formula; space group; system; theory; result
La2C2O (0 1 0); C2/c; t_film = 4.3 Å; HSE12s; calculated band gap 0.00 eV
RhLa2Se (11-20); R-3m; t_film = 4.1 Å; HSE06; work function 2.82 eV
ordered Sn0.5Ge0.25Si0.25; P2_1/m; -; PBEsol; elastic Debye temperature 276.2 K
TaHfGe (1 0 0); I4/mmm; t_film = 7.7 Å; HISS; work function 4.34 eV